Within r2SCAN molecular dynamics, the recoil ejection of AlF from the surface of AlN(10-10), with one F on each top Al and one H on each top N (kick along the outward normal to the group AlF as a whole, which has 3 Al-N bonds to the surface and whose Al lies 1.56 Å below the highest atom, 0.93 nm² cell at 0 K, one trajectory after a recoil of 14.74 eV) is found to have a sphere-integrated magnetic moment on the AlF fragment after 86.9 fs of 0.18 Bohr magnetons and a sphere-integrated magnetic moment on the AlF fragment after 116.44 fs of 0.06 Bohr magnetons.